First-principles data

* wurtzite InN (P6_3mc): PET-OMat-S (machine-learned potential) lowest zone-centre optic mode frequency (negative when imaginary) 88.18 cm^-1
* ordered ZnTe0.25Se0.75 (P-43m), pressurized to 8 GPa: GGA-PBE lowest zone-centre optic mode frequency (negative when imaginary) 48.16 cm^-1, optical anisotropy Δn (n_e − n_o) 0.000